## indium monoarsenide (F-43m), uniaxial deformation normal to the (110) planes, Poisson effect suppressed
DFT-r2SCAN results
minimum acoustic wave modulus ρv_min² (21% strain in tension): 7.2 GPa

## silicon(IV) oxide (P4_12_12), α-cristobalite, shear on (010) along [100], other stresses relaxed
DFT-r2SCAN results
stiffness of the softest long-wavelength acoustic mode at a shear strain of 35%: 16.1 GPa
stiffness of the softest long-wavelength acoustic mode at a shear strain of 49%: 14.9 GPa
stiffness of the softest long-wavelength acoustic mode at a shear strain of 52.5%: 7.7 GPa

## CdTe (F-43m), in compression along [111], other stresses relaxed
DFT-r2SCAN results
remark: past the first instability in r2SCAN
smallest eigenvalue ρv² of the acoustic tensor under 26% compressive strain: -1.6 GPa

## AlMo3 (Pm-3n), Cr3Si-type phase, stretched in the [110] direction under uniaxial stress conditions
DFT-r2SCAN results
minimum acoustic wave modulus ρv_min² (17.5% strain in tension): 32.2 GPa

## niobium monophosphide (I4_1md), NbAs-type phase, stretched in the [001] direction under uniaxial stress conditions
DFT-r2SCAN results
minimum acoustic wave modulus ρv_min² (27.5% strain in tension): 10.2 GPa

## RuSi (Pm-3m), under a constant hydrostatic tension of 2 GPa, in tension along [100], other stresses relaxed, stress and strain counted from the hydrostatic state
DFT-r2SCAN results
minimum acoustic wave modulus ρv_min² (5% strain in tension): 52.0 GPa
minimum acoustic wave modulus ρv_min² (7.5% strain in tension): 38.0 GPa

## zirconium(IV) oxide (P2_1/c), baddeleyite structure, a < b < c, β = 99°, (011)[100] shear, all other stress components relaxed
DFT-r2SCAN results
stiffness of the softest long-wavelength acoustic mode at a shear strain of 14%: 19.2 GPa